Calculated properties

Calculations on MgSc<sub>2</sub>Ir in P4/mmm, tetragonal with LDA yield a volume of 19.3 Å³/atom.
With MACE-MPA-0 (machine-learned potential), we obtain for ZnCdHg3S2Te3 in Pm (-1% biaxial strain in the (001) plane) a volume of 30.9 Å³/atom.
Calculations on ordered PbCdSe<sub>0.5</sub>Te<sub>1.5</sub> in I4/mmm, tetragonal with PET-MAD-S 1.6 (machine-learned potential) yield a volume of 30.5 Å³/atom.
Calculations on TiMnIrSn in F-43m, cubic with PBE0 yield a volume of 14.8 Å³/atom.